Computed values

crystal & symmetry & functional & result & observed \\
\hline
Cu2CoGa & #123 & DFT-r2SCAN & Curie temperature 366 K; mean field temperature 461 K; Curie Weiss temperature 461 K; magnon bandwidth 183 meV & - \\
MnCr2IrO8 & #65 & DFT-r2SCAN & Curie temperature 260 K; mean field temperature 418 K; Curie Weiss temperature 235 K; magnon bandwidth 263 meV; spin wave stiffness 232 meV Å²; exchange stiffness 4.7 pJ/m & - \\
RbCr3O5 & C2/m & DFT-r2SCAN & Curie temperature 69 K; mean field temperature 334 K; Curie Weiss temperature -242 K; magnon bandwidth 54 meV; spin wave stiffness 50 meV Å²; exchange stiffness 0.57 pJ/m & - \\
YZrBi & P4/nmm & DFT-r2SCAN & Curie temperature 53 K; Curie Weiss temperature 77 K & - \\
V6NiSb & Pm-3 & DFT-r2SCAN & Curie temperature 61 K; mean field temperature 89 K; Curie Weiss temperature 89 K & - \\
Zr6MoTe2 & #189 & DFT-r2SCAN & Curie temperature 32 K; mean field temperature 39 K; Curie Weiss temperature 39 K; magnon bandwidth 28 meV & - \\
Mo5CrGa2 & #115 & DFT-r2SCAN & Curie temperature 221 K & - \\
Ti4CrBi2 & #140 & DFT-r2SCAN & Curie temperature 115 K & - \\
HfZrMnFe & #216 & DFT-r2SCAN & Curie temperature 913 K; mean field temperature 1170 K; Curie Weiss temperature 1170 K; magnon bandwidth 387 meV; spin wave stiffness 908 meV Å²; exchange stiffness 20 pJ/m & - \\
Sr3Fe2PdO9 & #164 & DFT-r2SCAN & Curie temperature 354 K; mean field temperature 782 K; Curie Weiss temperature 782 K & - \\
Zn2Pt2O7 & Fd-3m & DFT-r2SCAN & Curie temperature 150 K; spin wave stiffness 403 meV Å²; exchange stiffness 2.3 pJ/m & - \\
Sc6Sn2Si & #189 & DFT-r2SCAN & Curie temperature 647 K; spin wave stiffness 529 meV Å²; exchange stiffness 6.1 pJ/m & - \\
Pd3Pt2Au & P4/mmm & DFT-r2SCAN & Curie temperature 192 K & - \\
Ba3ScZr2O9 & #164 & DFT-r2SCAN & Curie temperature 69 K; spin wave stiffness 524 meV Å²; exchange stiffness 0.93 pJ/m & - \\
BaIn(AsO4)2 & #12 & DFT-r2SCAN & Curie temperature 71 K; spin wave stiffness 248 meV Å²; exchange stiffness 0.53 pJ/m & - \\
cubic perovskite SrFeO3 & - & DFT-r2SCAN & Curie temperature 429 K; mean field temperature 816 K; Curie Weiss temperature 816 K & - \\
KEu2Si4O10F & #14 & r2SCAN+U & Curie temperature 2.7 K; mean field temperature 7.2 K; Curie Weiss temperature 7.2 K; magnon bandwidth 0.98 meV & - \\
La5Ge2Sb2 & Cmce & DFT-r2SCAN & Curie temperature 50 K; mean field temperature 59 K; Curie Weiss temperature 59 K; magnon bandwidth 56 meV & - \\
KNa4Ag3F12 & Im-3 & DFT-r2SCAN & Curie temperature 1.1 K; spin wave stiffness 6.1 meV Å²; exchange stiffness 0.02 pJ/m & - \\
NiRe2O8 & #12 & DFT-r2SCAN & Curie temperature 6.7 K; mean field temperature 14 K; Curie Weiss temperature 14 K; magnon bandwidth 5.5 meV & NiRe2O8 (monoclinic): Curie temperature = 13 K (approximate, neutron powder diffraction) \\
ZnNiFe4O8 & #160 & DFT-r2SCAN & Curie temperature 410 K; spin wave stiffness 144 meV Å²; exchange stiffness 4.7 pJ/m & ZnNiFe4O8 (Fd-3m): Curie temperature = 523 K (Ferroxcube ferrite, nominal composition) \\
CoNiSi & Pnma & DFT-r2SCAN & Curie temperature 100 K; mean field temperature 126 K; Curie Weiss temperature 126 K & - \\
Gd2O2IBr & #99 & r2SCAN+rVV10 & Curie temperature 2.1 K & - \\
BaEu(OH)2Cl2 & #156 & r2SCAN+U & Curie temperature 0.85 K; mean field temperature 1.7 K; Curie Weiss temperature 1.7 K; magnon bandwidth 0.18 meV & - \\
Sc6MnSb2 & #189 & DFT-r2SCAN & Curie temperature 477 K; mean field temperature 654 K; Curie Weiss temperature 654 K; magnon bandwidth 170 meV & - \\
PbNiOsO6 & #149 & DFT-r2SCAN & Curie temperature 30 K; mean field temperature 38 K; Curie Weiss temperature 38 K; magnon bandwidth 14 meV; spin wave stiffness 56 meV Å²; exchange stiffness 0.38 pJ/m & - \\
KAgRhF6 & #149 & DFT-r2SCAN & Curie temperature 18 K; mean field temperature 34 K; Curie Weiss temperature 34 K; magnon bandwidth 27 meV; spin wave stiffness 32 meV Å²; exchange stiffness 0.08 pJ/m & - \\
Ra4LuMn3O12 & #166 & DFT-r2SCAN & Curie temperature 70 K; mean field temperature 99 K; Curie Weiss temperature 97 K; magnon bandwidth 33 meV; spin wave stiffness 70 meV Å²; exchange stiffness 0.79 pJ/m & - \\
Rb3Ag2CrBr9 & #164 & DFT-r2SCAN & Curie temperature 46 K; mean field temperature 49 K; Curie Weiss temperature 49 K; magnon bandwidth 8.7 meV & - \\
Zr6FeSe2 & P-62m & DFT-r2SCAN & Curie temperature 119 K & - \\
AgMn2Br6 & P-31m & DFT-r2SCAN & Curie temperature 200 K; mean field temperature 215 K; Curie Weiss temperature 215 K; magnon bandwidth 32 meV; spin wave stiffness 303 meV Å²; exchange stiffness 4.7 pJ/m & - \\
Sc2MgZr5 & #38 & DFT-r2SCAN & Curie temperature 20 K; mean field temperature 30 K; Curie Weiss temperature 30 K; magnon bandwidth 57 meV & - \\